{"formula": "amorphous 2:2:1 indium-gallium-zinc oxide", "case": "O atom (bonded to 4 In at 2.11 to 2.28 Å), quenched structure 7, no defects", "xc": "HSE06 on r2SCAN geometries", "remark": "such values missed their lab check; a learned potential made the glass; the sign means little, as η is near 1", "¹⁷O NMR quadrupolar coupling parameter C_Q [MHz]": 2.06}
{"formula": "amorphous In-Ga-Zn oxide (In:Ga:Zn = 4:1:1)", "case": "O atom (bonded to 3 In and 1 Zn; 3.85 Å from the defect) at an O vacancy holding one H (charge -1; as H on metal; the missing O was bonded to 1 In and 2 Ga; nearest metals Zn at 1.7 Å, In at 1.8 Å, In at 2.3 Å, In at 2.4 Å and Ga at 3.5 Å)", "xc": "HSE06 on r2SCAN geometries", "remark": "such values missed their lab check; a learned potential made the glass; metals trap two of the electrons, and in HSE06 such forms are almost never as stable as charge +1", "¹⁷O NMR quadrupolar coupling parameter C_Q [MHz]": -2.37}
{"formula": "amorphous InGaZnO4 of low density (5.53 g/cm³)", "case": "O atom (bonded to 1 Ga and 3 Zn; 2.65 Å from the defect) at interstitial H (charge -1; as H on metal; nearest metals Zn at 1.8 Å, In at 1.9 Å, Ga at 2.6 Å, Zn at 2.7 Å and Ga at 3.4 Å)", "xc": "r2SCAN", "remark": "such values missed their lab check; a learned potential made the glass; usually not the lowest form at this charge; the sign means little, as η is near 1", "¹⁷O NMR quadrupolar coupling parameter C_Q [MHz]": 1.48, "electric field gradient asymmetry parameter": 0.97}
{"formula": "a-In-Ga-O (cation ratio In:Ga = 1:1)", "case": "O atom (bonded to 1 In and 2 Ga; 2.67 Å from the defect) at an O vacancy holding two H (charge +2; as one H on metal and a hydroxyl; the missing O was bonded to 1 In and 2 Ga; nearest metals Ga at 1.8 Å, Ga at 1.9 Å, In at 2.4 Å, Ga at 3.4 Å and In at 3.8 Å)", "xc": "HSE06 on r2SCAN geometries", "remark": "such values missed their lab check; a learned potential made the glass", "¹⁷O NMR quadrupolar coupling parameter C_Q [MHz]": 6.16}
{"formula": "amorphous 1:3:2 indium-gallium-zinc oxide", "case": "O atom (bonded to 1 In, 1 Ga and 1 Zn; 3.19 Å from the defect) at an O vacancy holding one H (charge +1; as H on metal; the missing O was bonded to 2 In, 1 Ga and 1 Zn; nearest metals In at 2.1 Å, In at 2.2 Å, Ga at 2.2 Å, Zn at 2.6 Å and Zn at 3.6 Å)", "xc": "r2SCAN", "remark": "such values missed their lab check; a learned potential made the glass", "¹⁷O NMR quadrupolar coupling parameter C_Q [MHz]": 4.81, "electric field gradient asymmetry parameter": 0.76}
{"formula": "In2O3 in the amorphous phase", "case": "O atom (bonded to 4 In; 3.20 Å from the defect) at an O vacancy holding two H (charge +2; as one H on metal and a hydroxyl; the missing O was bonded to 4 In; nearest metals In at 2.0 Å, In at 2.1 Å, In at 2.7 Å, In at 2.8 Å and In at 3.8 Å)", "xc": "HSE06 on r2SCAN geometries", "remark": "such values missed their lab check; a learned potential made the glass", "¹⁷O NMR quadrupolar coupling parameter C_Q [MHz]": 3.02}
{"formula": "a-In-Ga-O (cation ratio In:Ga = 1:2)", "case": "O atom (neighbours Ga at 1.86 Å (which has 5 O), In at 2.04 Å (5 O), In at 2.14 Å (6 O); H at 2.26 Å; 2.26 Å from the defect) at interstitial H (charge -1; as H on metal; nearest metals Ga at 1.5 Å, Ga at 2.1 Å, In at 2.8 Å, Ga at 2.8 Å and In at 2.9 Å)", "xc": "LAK on r2SCAN geometries", "remark": "such values missed their lab check; a learned potential made the glass; usually not the lowest form at this charge", "¹⁷O NMR quadrupolar coupling parameter C_Q [MHz]": 5.61, "electric field gradient asymmetry parameter": 0.50}
{"formula": "amorphous Ga2O3", "case": "O atom (bonded to 3 Ga; 2.66 Å from the defect) at an O vacancy holding one H (charge +1; as H on metal; the missing O was bonded to 4 Ga; nearest metals Ga at 1.8 Å, Ga at 2.1 Å, Ga at 2.2 Å, Ga at 2.3 Å and Ga at 3.4 Å)", "xc": "HSE06 on r2SCAN geometries", "remark": "such values missed their lab check; a learned potential made the glass", "¹⁷O NMR quadrupolar coupling parameter C_Q [MHz]": 5.81}